CaCoF4 (space group I41/a) by MACE-MPA-0 (machine-learned potential) => lowest optical-branch frequency at the BZ center (negative for an imaginary mode) 83.72 cm^-1
PbTa2V2O11 (space group R-3m, rhombohedral) by r2SCAN => formation energy per atom -2.69 eV per atom
ZrSn2Se6 (space group R-3, rhombohedral), atomically thin sheet, 1 layer thick by HSE06+D3 => conduction band minimum below the vacuum level 5.62 eV
D022 TaPd3 (space group I4/mmm) by SCAN+rVV10 => density of states N(E) averaged over approximately E_F ± 0.4 eV 0.358 states/eV per atom